Computed values

Ba2HfZrO6 (space group Fm-3m), -3% biaxial strain in the (001) plane, other dimensions held; DFT (PBEsol); CBM effective mass: 0.44 m₀
GeTi3O8 (space group C2); DFT (PBEsol) (remark: doubtful); CBM effective mass: 1.32 m₀
Ge3SiO8 (space group P2/m), +1% biaxial strain in the (100) plane; PW91; CBM effective mass: 0.25 m₀
BaCaTi2O6 (space group Amm2), constrained to the BaSrTi2O6 lattice; DFT (PBEsol); CBM effective mass: 0.70 m₀